| Formula | Symmetry | Theory | States at the Fermi level per eV per atom of its element (Zn 3d) | States at the Fermi level per eV per atom of its element (Ga 4s) | States at the Fermi level per eV per atom of its element (Ga 4p) |
|---|---|---|---|---|---|
| Zn3Ga4 | R-3 | DFT-r2SCAN | 0.012 | 0.12 | 0.35 |